[r²SCAN] tetragonal NbO2 (I41/amd): mass density = 5.849 g cm⁻³, mean nearest-neighbour (NN) spacing = 2.008 angstrom, a = 4.015 angstrom, cell length c = 8.798 angstrom, shortest interatomic distance involving Nb = 2.008 angstrom [observed: NbO2 (tetragonal, I41/a): density = 5.9 g/cm³ (theoretical density)]
[GGA-PBEsol] V2Pt2S6TeSe (Cm): mass density = 6.582 g cm⁻³, mean nearest-neighbour (NN) spacing = 2.371 angstrom, a = 10.89 angstrom, unit-cell parameter b = 6.988 angstrom, cell length c = 8.027 angstrom, angle between the a and c axes of the conventional cell = 132.6 °
[r²SCAN] monoclinic FeO2Cl (C2/m): mass density = 3.970 g cm⁻³, mean nearest-neighbour (NN) spacing = 1.821 angstrom, a = 12.59 angstrom, unit-cell parameter b = 3.113 angstrom, cell length c = 5.527 angstrom, angle between the a and c axes of the conventional cell = 107.7 °
[GGA-PBEsol] orthorhombic VFeCoAg (Pmmm) (remark: doubtful): mass density = 9.173 g cm⁻³, mean nearest-neighbour (NN) spacing = 2.546 angstrom, a = 3.455 angstrom, unit-cell parameter b = 3.740 angstrom, cell length c = 3.833 angstrom, mean bond length between the Ag site and its 12 nearest neighbours = 2.601 angstrom
[r²SCAN] monoclinic KZr3O6 (Cm): mass density = 5.022 g cm⁻³, mean nearest-neighbour (NN) spacing = 2.142 angstrom, a = 14.23 angstrom, unit-cell parameter b = 3.249 angstrom, cell length c = 5.846 angstrom, angle between the a and c axes of the conventional cell = 91.02 °
[r²SCAN] orthorhombic Ca2HfTi3Ir4 (C222): mass density = 9.699 g cm⁻³, mean nearest-neighbour (NN) spacing = 2.696 angstrom, a = 6.049 angstrom, unit-cell parameter b = 10.93 angstrom, cell length c = 6.062 angstrom, mean bond length between the Ti site and its 4 nearest neighbours = 2.564 angstrom
[GGA-PBEsol] monoclinic CsH3Zn2S2O10 (C2/m): mass density = 3.570 g cm⁻³, mean nearest-neighbour (NN) spacing = 1.498 angstrom, a = 8.754 angstrom, unit-cell parameter b = 6.254 angstrom, cell length c = 8.719 angstrom, angle between the a and c axes of the conventional cell = 106.9 °
[r²SCAN] In5AuSb6 (C222): mass density = 6.080 g cm⁻³, mean nearest-neighbour (NN) spacing = 2.771 angstrom, a = 6.441 angstrom, unit-cell parameter b = 19.66 angstrom, cell length c = 6.476 angstrom, mean bond length between the Au site and its 4 nearest neighbours = 2.680 angstrom
[r²SCAN] tetragonal K5PtAgO2 (P4/mmm): mass density = 3.380 g cm⁻³, mean nearest-neighbour (NN) spacing = 2.570 angstrom, a = 5.323 angstrom, cell length c = 9.197 angstrom, mean bond length between the Ag site and its 12 nearest neighbours = 3.781 angstrom
[r²SCAN] orthorhombic PbSi4 (Imm2): mass density = 4.544 g cm⁻³, mean nearest-neighbour (NN) spacing = 2.404 angstrom, a = 4.030 angstrom, unit-cell parameter b = 20.30 angstrom, cell length c = 5.709 angstrom, mean bond length between the Pb site and its 4 nearest neighbours = 2.629 angstrom
[HSE06] orthorhombic Sr2Ag2SeTeF2 (Cmm2): mass density = 6.090 g cm⁻³, mean nearest-neighbour (NN) spacing = 2.649 angstrom, a = 6.046 angstrom, unit-cell parameter b = 18.06 angstrom, cell length c = 9.520 angstrom
[r2SCAN+rVV10] GeSn2S3Se3 (R3): mass density = 5.039 g cm⁻³, mean nearest-neighbour (NN) spacing = 2.522 angstrom, a = 6.356 angstrom, cell length c = 18.18 angstrom, mean bond length between the Ge site and its 6 nearest neighbours = 2.507 angstrom
[GGA-PBEsol] hexagonal GdAgO2 (P63/mmc): mass density = 7.327 g cm⁻³, mean nearest-neighbour (NN) spacing = 2.095 angstrom, a = 3.564 angstrom, cell length c = 12.24 angstrom, mean bond length between the Ag site and its 2 nearest neighbours = 2.026 angstrom
[r2SCAN+D3(BJ)] triclinic C4H5N3Se5 (P-1): mass density = 3.024 g cm⁻³, mean nearest-neighbour (NN) spacing = 1.412 angstrom, a = 7.291 angstrom, unit-cell parameter b = 8.194 angstrom, cell length c = 9.965 angstrom, mean radius of the first coordination shell around the selenium site = 1.673 angstrom
[r2SCAN+D3(BJ)] monoclinic Pd2SiS6 (C2/m): mass density = 4.259 g cm⁻³, mean nearest-neighbour (NN) spacing = 2.327 angstrom, a = 14.83 angstrom, unit-cell parameter b = 3.398 angstrom, cell length c = 6.888 angstrom, angle between the a and c axes of the conventional cell = 103.2 °
[r2SCAN+rVV10] hexagonal InB5N4P2 (P-6m2): mass density = 2.851 g cm⁻³, mean nearest-neighbour (NN) spacing = 1.753 angstrom, a = 3.037 angstrom, cell length c = 20.92 angstrom, mean bond length between the In site and its 3 nearest neighbours = 1.753 angstrom